First-principles data

According to DFT (r2SCAN), Ge2In3Mg3Ni in P-62m, No. 189 has an abs. cross section per particle volume (small sphere in water, 400–700 nm) of 10 μm²/μm³ and an abs. cross section per particle volume (small sphere in water, 700–1350 nm) of 2.6 μm²/μm³. At the DFT (r2SCAN) level, BW4Zr9 in P63/mmc, No. 194 shows an abs. cross section per particle volume (small sphere in water, 400–700 nm) of 12 μm²/μm³ and an abs. cross section per particle volume (small sphere in water, 700–1350 nm) of 3.9 μm²/μm³. At the DFT (r2SCAN) level, Y3Sn4 in Cmcm shows an abs. cross section per particle volume (small sphere in water, 400–700 nm) of 13 μm²/μm³ and an abs. cross section per particle volume (small sphere in water, 700–1350 nm) of 4.6 μm²/μm³. At the DFT (r2SCAN) level, Ca3Pd3Pt in Cmcm, No. 63 shows an abs. cross section per particle volume (small sphere in water, 400–700 nm) of 21 μm²/μm³ and an abs. cross section per particle volume (small sphere in water, 700–1350 nm) of 7.3 μm²/μm³.